DFT results

Compound  Case  Method  Remark  ΔE of dissociation at 0 K [eV]
unimolecular decomposition of the free SeH(CF3) cation to H + Se(CF3)⁺  -  ωB97M-V//ωB97X-D3(BJ)  not checked against measurements  3.26
cleavage of free SeOBr2⁺ into SeBr2 and O with the charge retained on the O fragment  -  ωB97M-V//ωB97X-D3(BJ)  not checked against measurements  6.85
gas-phase reaction AsOF⁻ → AsF + O⁻  -  ωB97M-V//ωB97X-D3(BJ)  not checked against measurements  5.29
cleavage of free TaOCl2⁺ into TaOCl and Cl with the charge retained on the Cl fragment  -  ωB97M-V//ωB97X-D3(BJ)  not checked against measurements; a ground state's spin is unsure; spin-contaminated; lacks the spin-orbit correction  9.57
gas-phase dissociation SiCl3(OtBu)⁻ → SiCl3⁻ + OtBu  -  ωB97M-V//ωB97X-D3(BJ)  not checked against measurements  2.35
gas-phase dissociation SiEtCl⁺ → SiEt⁺ + Cl  -  ωB97M-V//ωB97X-D3(BJ)  not checked against measurements  2.84
unimolecular decomposition of the free CFClI cation to I + CFCl⁺  -  ωB97M-V//ωB97X-D3(BJ)  not checked against measurements  3.39
the gas-phase dissociation AlMe2(NSi2H6)⁺ → AlMe2⁺ + NSi2H6  -  ωB97M-V//ωB97X-D3(BJ)  not checked against measurements  2.21
the gas-phase dissociation GeMe3(O2CH)⁺ → GeMe2(O2CH)⁺ + CH3  -  ωB97M-V//ωB97X-D3(BJ)  not checked against measurements  0.37
the gas-phase dissociation La(OH)⁻ → La⁻ + OH  -  ωB97M-V//ωB97X-D3(BJ)  not checked against measurements; an atom's spin-orbit lowering may be too small  5.51
gas-phase reaction SiFClI⁻ → SiFI + Cl⁻  -  ωB97M-V//ωB97X-D3(BJ)  not checked against measurements  2.24
cleavage of free SeBr2⁺ into SeBr and Br with the charge retained on the Br fragment  -  ωB97M-V//ωB97X-D3(BJ)  not checked against measurements  4.64
gas-phase reaction SiOBr⁻ → SiO + Br⁻  -  ωB97M-V//ωB97X-D3(BJ)  not checked against measurements  1.14
gas-phase dissociation SiF3(OMe)⁻ → SiF2(OMe)⁻ + F  -  ωB97M-V//ωB97X-D3(BJ)  not checked against measurements; the ion is at best metastable  4.11
the gas-phase dissociation PtMe(cod)⁺ → PtMe + cod⁺  cod: 1,5-cyclooctadiene  ωB97M-V//ωB97X-D3(BJ)  not checked against measurements  4.65
unimolecular decomposition of the free HfOCl cation to O + HfCl⁺  -  ωB97M-V//ωB97X-D3(BJ)  not checked against measurements; spin-contaminated  6.65
unimolecular decomposition of the free POCl2 cation to Cl + POCl⁺  -  ωB97M-V//ωB97X-D3(BJ)  not checked against measurements  3.77
gas-phase Ge–Cl bond cleavage in GeCl⁻ yielding Ge⁻ + Cl  -  ωB97M-V//ωB97X-D3(BJ)  not checked against measurements  4.13
the gas-phase dissociation Si(nPr)F2⁻ → Si(nPr)F⁻ + F  -  ωB97M-V//ωB97X-D3(BJ)  not checked against measurements  6.42
breakup of free Co(C2H4)2⁺ into the C2H4⁺ fragment ion and its neutral partner Co(C2H4)  -  ωB97M-V//ωB97X-D3(BJ)  not checked against measurements; unsure, as CCSD(T) disagrees; the double hybrid and the other functionals disagree; a ground state's spin is unsure; spin-contaminated  6.03
gas-phase dissociation SiMe2(NEtMe)⁻ → SiMe(NEtMe) + CH3⁻  -  ωB97M-V//ωB97X-D3(BJ)  not checked against measurements  2.82
gas-phase elimination of the SiH3O⁻ anion from SiCl3(OSiH3)⁻ to leave SiCl3  -  ωB97M-V//ωB97X-D3(BJ)  not checked against measurements  3.08
the gas-phase dissociation CF3OO⁻ → CF3 + O2⁻  parent molecule: trifluoromethylperoxyl radical  ωB97M-V//ωB97X-D3(BJ)  not checked against measurements  3.74
gas-phase dissociation HfCp2H⁺ → HfCp2 + H⁺  -  ωB97M-V//ωB97X-D3(BJ)  not checked against measurements; a ground state's spin is unsure  11.25